First-principles data

[DFT-HSE06] stannite-type Cu2HgSiTe4, gold atom occupying a mercury lattice site (Au_Hg), site fraction 1/5: computed largest spacing between adjacent energy levels near the Fermi level = 0.787 eV, computed occupied-unoccupied gap = 0.000 eV
[DFT-r2SCAN] Sn3Si5C3Ge5 (space group Pm), Bi substituting for Ge (site 1 of 5), 1 in 10: density of states N(E) averaged over approximately EF ± 0.4 eV = 0.135 states/eV per atom
[DFT-PBEsol] MgHg3S4 (space group P-43m), Cu substituting for Mg, 1 in 4: energy of substitution = 2.70 eV
[LDA (VWN)] CdF4Rb2(001) slab (space group I4/mmm), film 13.8 angstroms in thickness (remark: doubtful: it includes the strain energy of another functional's geometry): γ_surf = 0.26 J m-2
[DFT-PBEsol] BaO6PdSb (space group P312), neutral oxygen vacancy (V_O), 27-atom supercell: density of states N(E) averaged over approximately EF ± 0.4 eV = 0.548 states/eV per atom
[DFT-HSE06] Al2BiFeO6 (space group R3), neutral oxygen vacancy (V_O) (4-fold site), supercell size: 40 atoms, reference: pure elements (remark: not the ground state; doubtful: it includes the strain energy of another functional's geometry): E_form = 3.44 eV
[AK13] BK2LiO3 (space group P1), phosphorus atom occupying an oxygen lattice site (P_O) (site 3 of 3), site fraction 1/18: cell spin magnetic moment = 1 Bohr magnetons, largest single-site spin moment (m_max) = 0.370 Bohr magnetons
[HSE12] Al2Ga2InN5 (space group I4mm): computed smallest valence-to-conduction band gap at the same k-point = 3.580 eV, harmonic average of the effective mass of holes over crystal directions = 0.467 m_e
[MS-B86bl] AlIn3Sb4(11-20) slab (space group P3m1), film 6.8 angstroms in thickness: electron affinity = 4.18 eV
[r²SCAN+rVV10] Y2O2BrI (space group P4mm), Te substituting for Br, 1 in 4: cell spin magnetic moment = 1 Bohr magnetons
[DFT-PBEsol] Ti2Cr2C3N (space group R-3m), (11-20) surface, 5.9 Å film: γ_surf = 2.93 J m-2
[rVV10] Pt2S2SeTe (space group P2/m), neutral sulfur-on-selenium antisite (S_Se), supercell size: 24 atoms, reference: pure elements: E_form = -0.07 eV
[r²SCAN+SOC] N3NbSr2(001) slab (space group C2/c), film 18.7 angstroms in thickness: computed band gap = 2.27 eV
[HSE06+D3(BJ)] Hf2NbSnS8 (space group P2/m), sheet, 1 layer: computed band gap = 0.00 eV
[TASK] P2Pt4Sb4Sr (space group Cc): effective mass of electrons = 0.28 m_e
[DFT-r2SCAN] LuCoO3 perovskite (space group Pnma), (100) surface, 10.8 Å film: VBM depth below vacuum = 5.44 eV
[DFT-r2SCAN] In4BiTe3 (space group I4/mmm), neutral In vacancy (next to 1 Bi and 5 Te), 32-atom cell, from the pure elements: E_form = 0.62 eV
[WC] cherepanovite (rhodium monoarsenide), (100) surface, film 5.6 angstroms in thickness: vacuum work function = 4.96 eV
[optPBE-vdW] Cd3Mg2Se2Te3 (space group I-4m2) (remark: doubtful: it includes the strain energy of another functional's geometry): ΔHf = -0.69 eV per atom
[r²SCAN+SOC] filled skutterudite BaGe12Pt4, aluminum atom occupying a platinum lattice site (Al_Pt), site fraction 1/8: density of states N(E) averaged over approximately EF ± 0.4 eV = 0.441 states/eV per atom
[DFT-HSE06] SrCaPt8B2 (space group P-31m), neutral Pt-on-B antisite, 36-atom cell, from the pure elements (remark: doubtful: it includes the strain energy of another functional's geometry): E_form = 3.77 eV
[PBEsol+DMFT] ω-titanium: long-time d-shell moment in the paramagnet (maximum over sites) = 0.151 Bohr magnetons, largest instantaneous d-electron local moment = 1.695 Bohr magnetons
[DFT-PBEsol] CuMoNb2 (space group P4/mmm), neutral niobium-on-copper antisite (Nb_Cu), 32-atom supercell: density of states N(E) averaged over approximately EF ± 0.4 eV = 0.762 states/eV per atom
[DFT (LDA)] CdO6SnW (space group P4_2nm), neutral cadmium vacancy (V_Cd), 36-atom supercell (remark: doubtful: the moment doesn't fit the electron count, so bands are partly filled on this k-mesh): computed largest spacing between adjacent energy levels near the Fermi level = 1.884 eV, computed occupied-unoccupied gap = 0.000 eV